Calculated properties

Co3Ir2 in C2/m by r²SCAN -> modulus of elasticity in shear 103 GPa, Young's modulus 267 GPa
SiAs (silicon monoarsenide) in P6$_{3}$/mmc, (0001) face, against: water by r2SCAN+rVV10 -> IE (semilocal DFT) 4.89 eV, electron affinity E$_{ea}$ calculated with a semilocal XC functional 4.30 eV
ScGe (scandium monogermanide) in Fm$\bar{3}$m, without spin polarization by r²SCAN -> formation enthalpy -0.6 eV/atom
Au1 B7 Ga24 N32 in P1 by r²SCAN (remark: the magnetic order is undecided) -> net magnetization 0.0 μB/atom
kingstonite (Rh$_{3}$S$_{4}$), (0 0 1) face by r²SCAN -> surface formation energy 1.0 J/m^2
Ca1 F6 Mn1 in R$\bar{3}$ by r2SCAN+U -> modulus of elasticity in shear 18 GPa, Young's modulus 38 GPa
BeAl2SiP4 in I-42m by r²SCAN -> cell volume per atom 19 Å³ per atom
Ca26 Mg1 O27 in Fm$\bar{3}$m by r2SCAN0 -> formation enthalpy -3.2 eV/atom
N1 Sb2 Zr6 in C2/m, (1 0 1) face by r²SCAN -> E$_{vac}$ − E$_{F}$ 3.6 eV
Li16NiFe8B7O32 in C2 by HSE06 -> theoretical density 3.26 g/cm3, decomposition energy (negative if stable) 49 meV per atom
Al1 Mn5 in Cmmm, compare: mixture by PBEsol against the same mixture relaxed again -> formation energy with respect to competing phases (PBEsol) -10 meV per atom
O20 Sb12 Sn1 in I23 by HSE06 with spin-orbit coupling where it matters, over all directions -> effective mass of electrons 0.63 m_0
As1 Pt1 Rb1 in P2$_{1}$/c, (1 0 0) face by RPBE (remark: relaxed again to an a axis 6% longer than its try's) -> DFT-RPBE adsorption energy E$_{ads}$ of H 0.28 eV, DFT-RPBE adsorption energy E$_{ads}$ of O 0.44 eV, hydrogen adsorption energy minus oxygen adsorption energy calculated with the RPBE functional -0.17 eV
SiAs4Se8 in P-4 by r2SCAN+rVV10 -> formation enthalpy -0.2 eV/atom
Gd2BiO2 in I4/mmm by r²SCAN -> theoretical bandgap energy 0.0 eV
BaLu2O4 in Pnma by r²SCAN -> crystal elongation from the Wulff construction 1.11, degree of flatness of the equilibrium particle shape 1.018, area fraction of the dominant facet family in the Wulff shape 21 %, surface energy weighted by Wulff facet area fractions 1.12 J/m^2, ΔE$_{f}$ (5 nm particle) -3.443 eV/atom, Wulff shape sphericity Ψ 0.93